{"formula": "rhombohedral Fe₇Y₂", "sg": "R3̄m", "xc": "r²SCAN + spin-orbit coupling", "magnetic anisotropy constant [MJ/m³]": -0.53, "magnetic anisotropy energy [meV per magnetic atom]": -0.066}
{"formula": "orthorhombic CaPt₂SrZn", "sg": "Imm2", "xc": "r2SCAN meta-GGA", "field gradient Vzz (Pt) [×10²¹ V/m²]": -35.3, "field gradient's asymmetry (Pt)": 0.77}
{"formula": "orthorhombic AuGaOSc₄", "sg": "Cmcm", "xc": "r2SCAN meta-GGA", "field gradient Vzz (Au) [×10²¹ V/m²]": 49.1, "field gradient's asymmetry (Au)": 0.06, "quadrupole coupling size (Au) [MHz]": 649, "highest NQR line (Au) [MHz]": 325}
{"formula": "hexagonal CsDyS₂", "sg": "P6₃/mmc", "case": "electrons as charge carriers", "xc": "r²SCAN + spin-orbit coupling", "Seebeck coefficient at 300 K (doping 1e+21 per cm³) [μV/K]": -37}
{"formula": "tetragonal Ba₂CeF₈K", "sg": "I4̄m2", "xc": "HSE06 hybrid DFT", "calculated least direct gap [eV]": 4.78}
{"formula": "orthorhombic F₄MgZn", "sg": "Pnc2", "xc": "r2SCAN meta-GGA", "remark": "signs depend on the cell's orientation", "Pockels coefficient (r33) [pm/V]": 0.05}
{"formula": "amorphous InGaZnO4", "case": "Mo on In's site, mean over sites", "xc": "r2SCAN meta-GGA", "remark": "the same calculation in HSE06 failed its lab check; a learned potential made the glass; only 2 of 6 sites gave a value", "transition level above valence band (+1/0) [eV]": 2.43, "transition level above valence band (+2/0) [eV]": 2.29}
{"formula": "NiRh4ZnIn2", "sg": "P4/mmm", "xc": "r²SCAN + spin-orbit coupling", "magnetic anisotropy constant [MJ/m³]": -0.052, "magnetic anisotropy energy [meV per magnetic atom]": -0.038}
{"formula": "orthorhombic AlCr₂O₇Sr₂Y", "sg": "Ima2", "xc": "r²SCAN + spin-orbit coupling", "orbital moments (spins along c, Cr) [μB]": -0.013}
{"formula": "tetragonal Cl₂CsF", "sg": "P4/mmm", "xc": "r²SCAN+rVV10 shifted to the HSE06 gap", "Abbe number": 20}
{"formula": "tetragonal MnRu₄V₅", "sg": "P4/mmm", "xc": "r²SCAN + spin-orbit coupling", "orbital moments (spins along c, Mn) [μB]": 0.012, "orbital moments (spins along a, Mn) [μB]": 0.013}
{"formula": "monoclinic O₃SbSm₃", "sg": "C2/m", "xc": "r2SCAN meta-GGA", "energy of formation [eV per atom]": -3.05}